Crystal  System  Functional  Remark  Mean I-Rh ICOHP for added I bonded to 1 Rh [eV]  ICOBI_avg (I–Rh) for added I with 1 I–Rh bonds
Rh(111) surface carrying 12.1 adsorbed iodine atoms per nm², with no termination before adsorption  0.75 nm² supercell  r2SCAN+rVV10  a rebuilt layer, which a real surface needn't reach; from a provisional projection; r2SCAN+rVV10's magnetism here may be an artefact  -2.36  0.55